- orthorhombic SrZnO2(001)/rhombohedral CuGaO2(11-20) junction: r²SCAN+rVV10 with HSE06 band edges valence band offset ΔE_v (positive if lower in CuGaO2) -1.38 eV, conduction band offset ΔE_c (positive if lower in CuGaO2) 0.0300 eV
- rhombohedral TlErS2(0001)/cubic GaAs(111)A junction, fit 2: r²SCAN+rVV10 with HSE06 band edges (remark: 4f levels left out) valence band offset ΔE_v (positive if lower in GaAs) 0.148 eV, conduction band offset ΔE_c (positive if lower in GaAs) 0.654 eV
- cubic CaSe(100)/cubic Xe(100) junction: r²SCAN+rVV10 with HSE06 band edges valence band offset ΔE_v (positive if lower in Xe) 3.43 eV, conduction band offset ΔE_c (positive if lower in Xe) -0.698 eV
- P63/mmc MoS2(0001) on I4/mmm KrF2(112): r²SCAN+rVV10 with HSE06 band edges valence band offset ΔE_v (positive if lower in KrF2) 3.81 eV, conduction band offset ΔE_c (positive if lower in KrF2) 0.617 eV
- cubic HfPdSn(110)/cubic GaAs(110) junction: r²SCAN+rVV10 with HSE06 band edges valence band offset ΔE_v (positive if lower in GaAs) 0.295 eV, conduction band offset ΔE_c (positive if lower in GaAs) -0.431 eV
- cubic BAs(110)/orthorhombic GeS(100) junction: r²SCAN+rVV10 with HSE06 band edges valence band offset ΔE_v (positive if lower in GeS) -0.0696 eV, conduction band offset ΔE_c (positive if lower in GeS) -0.00379 eV
- tetragonal AcOBr(001)/cubic SrS(100) junction: r²SCAN+rVV10 with HSE06 band edges valence band offset ΔE_v (positive if lower in SrS) -1.78 eV, conduction band offset ΔE_c (positive if lower in SrS) -0.0180 eV
- rhombohedral KSmS2(10-14)/tetragonal BaTiO3(210) junction, fit 3: r²SCAN+rVV10 with HSE06 band edges (remark: 4f levels left out) valence band offset ΔE_v (positive if lower in BaTiO3) 1.46 eV, conduction band offset ΔE_c (positive if lower in BaTiO3) 1.27 eV
- zircon-type TaBO4(100)/cubic TlBr(110) junction: r²SCAN+rVV10 with HSE06 band edges valence band offset ΔE_v (positive if lower in TlBr) -2.18 eV, conduction band offset ΔE_c (positive if lower in TlBr) 1.27 eV
- monoclinic As2Se3(010)/cubic InP(100) junction, fit 2: r²SCAN+rVV10 with HSE06 band edges valence band offset ΔE_v (positive if lower in InP) -0.779 eV, conduction band offset ΔE_c (positive if lower in InP) -0.197 eV
- orthorhombic Rb2PtS2(001)/orthorhombic BaSiN2(010) junction: r²SCAN+rVV10 with HSE06 band edges valence band offset ΔE_v (positive if lower in BaSiN2) -1.07 eV, conduction band offset ΔE_c (positive if lower in BaSiN2) -2.80 eV
- orthorhombic SrSnO3(010)/cubic NaBr(100) junction: r²SCAN+rVV10 with HSE06 band edges valence band offset ΔE_v (positive if lower in NaBr) -0.771 eV, conduction band offset ΔE_c (positive if lower in NaBr) -2.53 eV
- cubic Cu3TaS4(110)/cubic CeO2(110) junction: r²SCAN+rVV10 with HSE06 band edges valence band offset ΔE_v (positive if lower in CeO2) 1.51 eV, conduction band offset ΔE_c (positive if lower in CeO2) 0.880 eV
- R-3m RbSmO2(10-14) on P-3m1 La2O3(0001): r²SCAN+rVV10 with HSE06 band edges (remark: 4f levels left out) valence band offset ΔE_v (positive if lower in La2O3) 0.168 eV, conduction band offset ΔE_c (positive if lower in La2O3) -0.221 eV
- rhombohedral RbYS2(10-14)/cubic CdSe(110) junction: r²SCAN+rVV10 with HSE06 band edges valence band offset ΔE_v (positive if lower in CdSe) -0.0200 eV, conduction band offset ΔE_c (positive if lower in CdSe) 1.81 eV
- C2/m As2Te3(001) on Fm-3m GeTe(111): r²SCAN+rVV10 with HSE06 band edges valence band offset ΔE_v (positive if lower in GeTe) -0.906 eV, conduction band offset ΔE_c (positive if lower in GeTe) -0.523 eV
- P-AuBr(001)/orthorhombic P2O5(100) junction: r²SCAN+rVV10 with HSE06 band edges valence band offset ΔE_v (positive if lower in P2O5) 5.03 eV, conduction band offset ΔE_c (positive if lower in P2O5) -0.0752 eV
- half-Heusler VFeSb(110)/tetragonal CuGaSe2(110) junction: r²SCAN+rVV10 with HSE06 band edges valence band offset ΔE_v (positive if lower in CuGaSe2) 0.695 eV, conduction band offset ΔE_c (positive if lower in CuGaSe2) 0.776 eV
- orthorhombic La2TiO5(001)/orthorhombic BaSiN2(010) junction: r²SCAN+rVV10 with HSE06 band edges valence band offset ΔE_v (positive if lower in BaSiN2) -2.99 eV, conduction band offset ΔE_c (positive if lower in BaSiN2) -2.03 eV
- monoclinic ZrS3(001)/cubic ScNiSb(110) junction: r²SCAN+rVV10 with HSE06 band edges valence band offset ΔE_v (positive if lower in ScNiSb) -1.36 eV, conduction band offset ΔE_c (positive if lower in ScNiSb) 0.246 eV
- Fdd2 PtF4(110) on F-43m AlAs(110): r²SCAN+rVV10 with HSE06 band edges valence band offset ΔE_v (positive if lower in AlAs) -1.39 eV, conduction band offset ΔE_c (positive if lower in AlAs) -0.0717 eV
- antiperovskite Sr3BiN(110)/zinc-blende ZnTe(110) junction: r²SCAN+rVV10 with HSE06 band edges valence band offset ΔE_v (positive if lower in ZnTe) 1.73 eV, conduction band offset ΔE_c (positive if lower in ZnTe) 0.418 eV
- I-42d AgInSe2(101) on Fd-3m Si(110): r²SCAN+rVV10 with HSE06 band edges valence band offset ΔE_v (positive if lower in Si) -0.328 eV, conduction band offset ΔE_c (positive if lower in Si) -0.561 eV
- P-43m Cu3TaS4(100) on Fm-3m BaO(100): r²SCAN+rVV10 with HSE06 band edges valence band offset ΔE_v (positive if lower in BaO) -0.496 eV, conduction band offset ΔE_c (positive if lower in BaO) -0.876 eV